Simulation summary

Ir(111) (clean surface), surface Ir atom (bonded to 9 Ir, and to C of the adsorbate; 0.2 Å above the adsorbate-free surface's top heavy atom; one of 2 alike) beside intact adsorbed W(CO)6, coverage 0.98 per nm²
functional: RPBE ΔSCF on r2SCAN+rVV10 geometries
remark: its lab check passed, but had no case like this; at best metastable, as a reacted form is lower
binding energy of the Ir 4f7/2 photoemission line (zero at the Fermi level, calibrated using one measured line): 60.65 eV
ΔBE(Ir 4f7/2) vs. the substrate peak: -0.16 eV